{"formula": "cubic Nb₃Zn", "sg": "No. 221", "xc": "DFT-LDA", "average DOS within approximately ±0.2 eV of the Fermi level [states/eV per atom]": 1.197}